1. NV⁻ in strained 3C-SiC (back-site Sn, ε = (+0.5, +0.5, 0)%): VASP (PBE) ZFS parameter D 1469 MHz, isotropic ¹³C HFCC at C1 56.9 MHz, carbon-13 dipolar hyperfine constant b at the C1 site 21.5 MHz
2. negatively charged NV defect in diamond subjected to a strain ε = (+1%, +0.5%, 0%): VASP (PBE) ZFS parameter D 2848 MHz, carbon-13 dipolar hyperfine constant b at the C1 site 26.5 MHz